Within r2SCAN + T-matrix, Ir on In's site in ZnInGaO4 in R3m (ordered model, neutral) (remark: not checked against measurements; the real, disordered material conducts heat much less well) is found to have a lowest phonon scattering resonance frequency (sharp or broad) from phase-shift analysis of 3.6 THz. Substitutional Se in elemental silicon (charge state +2) was studied in r2SCAN + T-matrix (remark: not checked against measurements), where its lowest phonon scattering resonance frequency (sharp or broad) from phase-shift analysis equals 7.0 THz. A Be substitutional on Si in β-carborundum (defect charge -1, spin magnetic moment 1 μB) was studied in r2SCAN + T-matrix (remark: not checked against measurements; the defect's scattering is probably a little low; a charged defect's resonance can depend on the cell's size; leaves out scattering by the defect's spin or reorientation), where its lowest phonon scattering resonance frequency (sharp or broad) from phase-shift analysis equals 12 THz.